When Al(CH3)3Cl* + MoCl4* → Al(CH3)2Cl* + Mo(CH3)Cl4* on Mo(110) is calculated with harmonic transition-state theory on rev-vdW-DF2 (remark: this method missed its lab check on barriers; a pose with a barely broken bond is lower; only an estimate, as no saddle converged; a reactant or product has no intact minimum), the log₁₀(k_1/s⁻¹), forward step, per site with θ = 1 for each adsorbed reactant, T = 200 °C is 13.0, the log₁₀(k_1/s⁻¹), forward step, per site with θ = 1 for each adsorbed reactant, T = 300 °C is 13.1 and the log₁₀(k_1/s⁻¹), forward step, per site with θ = 1 for each adsorbed reactant, T = 400 °C is 13.1. We ran harmonic transition-state theory on optB88-vdW//rev-vdW-DF2 on the reaction AlH2(CH3)* → AlH(CH3)* + H* on Al-terminated RuAl(100) (remark: the same calculation in rev-vdW-DF2 missed its lab check on barriers; the saddle has no imaginary mode on a rigid slab) and found that its log₁₀ of the forward rate constant k_f (s⁻¹) at 200 °C is 1.7, its log₁₀ of the forward rate constant k_f (s⁻¹) at 300 °C is 3.7, its log₁₀ of the forward rate constant k_f (s⁻¹) at 400 °C is 5.1, its lg(k_rev/s⁻¹) at 300 °C, site-normalised, unit coverages is 10.0 and its log10 of the reactive sticking coefficient at 300 °C is 0.0.